{"compound": "DyNiIn2", "space_group": "Cmcm", "system": "(001) surface, 3.7 Å film", "method": "r2SCAN+SOC", "remark": "doubtful", "work function [eV]": 4.02}